formula & space group & case & theory & remark & result \\
\hline
Ti5C4N & R-3m & (10-11) face, terminated by half a plane of Ti, with N beneath & r²SCAN & - & WF 3.30 eV \\
Sb2O3 & Pccn & Al at the Sb position, growth conditions giving the lowest defect formation energy & r2SCAN with HSE06 band edges & further charges may be stable & formation energy at the VBM for charge state 0 1.52 eV; formation energy at the VBM for charge state -1 4.71 eV; formation energy at the VBM for charge state -2 6.87 eV \\